Computed values

compound  system  theory  remark  result
amorphous phase of La2Si2O7  reaction La-O + H2O → La-OH + H-O of one molecule with one La-O bond, at one 2.51 Å bond picked as typical, with the attacked La bonded to 7 O, and the leaving O to 1 Si and 2 La at angles of 97° and 136° to the bond, at the transition state  r²SCAN+rVV10  a learned potential made the glass; other bonds change too  Bader charge on the attacked La atom 2.20 e; Bader charge q(O) of the leaving atom -1.47 e; Bader charge q of the O from the incoming molecule -1.29 e; net atomic charge of the transferred H from Bader analysis 0.65 e
amorphous phase of LaAlO3  reaction La-O + H2O → La-OH + H-O of one molecule with one La-O bond, at one 2.22 Å bond picked for a low transition state and for a low product, with the attacked La bonded to 6 O, and the leaving O to 3 La at angles of 118° and 127° to the bond, before the molecule comes  r²SCAN+rVV10  a learned potential made the glass  Bader charge on the attacked La atom 2.17 e; Bader charge q(O) of the leaving atom -1.34 e